Simulation summary

Within DFT-r2SCAN, Y2RuIr [P4/mmm, #123] is found to have a mean Bader basin volume (Y) of 13.9 Å³, a mean Bader basin volume (Ru) of 24.5 Å³ and a mean Bader basin volume (Ir) of 26.4 Å³.
Within DFT-r2SCAN, Pt3Bi2Sb2 [P21/c, #14] is found to have a mean Bader charge (Pt) of -0.80 e, a mean Bader charge (Bi) of 0.60 e and a mean Bader charge (Sb) of 0.61 e.
HfTaMo6 [Amm2, #38] was studied in DFT-r2SCAN, where its energy of formation equals -0.07 eV/atom.
Within DFT-r2SCAN, BaRhPt [Imma, #74] is found to have a mean Bader basin volume (Ba) of 21.5 Å³, a mean Bader basin volume (Rh) of 19.1 Å³ and a mean Bader basin volume (Pt) of 21.3 Å³.